3C-silicon carbide in No. 216, Ag atom occupying a Si lattice site (Ag_{Si}), total spin moment of 2 μB in the -1 charge state and 1 μB in the -2 charge state by DD-r2SCAN (remark: the spin is unsure; such values missed their lab check) -> reorganisation energy λ for q = -1, starting at the q = -2 equilibrium geometry 0.26 eV, electron–phonon coupling strength (Huang–Rhys factor) in charge state -1, from the geometry of charge state -2 4.0, ħΩ (charge -1, -1/-2 configuration coordinate) 55 meV, reorganisation energy λ for q = -2, starting at the q = -1 equilibrium geometry 0.27 eV, electron–phonon coupling strength (Huang–Rhys factor) in charge state -2, from the geometry of charge state -1 4.0, ħΩ (charge -2, -1/-2 configuration coordinate) 58 meV
alpha-aluminium oxide, O-site vacancy next to an O-site vacancy (V_{O}–V_{O}), total spin moment of 1 μB in the -1 charge state and 0 μB in the -2 charge state by HISS (remark: such values missed their lab check) -> reorganisation energy λ for q = -1, starting at the q = -2 equilibrium geometry 1.21 eV, electron–phonon coupling strength (Huang–Rhys factor) in charge state -1, from the geometry of charge state -2 23, ħΩ (charge -1, -1/-2 configuration coordinate) 42 meV, reorganisation energy λ for q = -2, starting at the q = -1 equilibrium geometry 1.22 eV, electron–phonon coupling strength (Huang–Rhys factor) in charge state -2, from the geometry of charge state -1 22, ħΩ (charge -2, -1/-2 configuration coordinate) 44 meV
HfO2 in Pca21, Sr on Hf's site, net spin 0 μB at charge 0 and 1 μB at charge -1 by HSE (remark: a lower electronic state was found; one charge is never the lowest (negative U); from an extrapolated curve; such values missed their lab check) -> reorganisation energy λ for q = -1, starting at the q = 0 equilibrium geometry 4.38 eV, electron–phonon coupling strength (Huang–Rhys factor) in charge state -1, from the geometry of charge state 0 170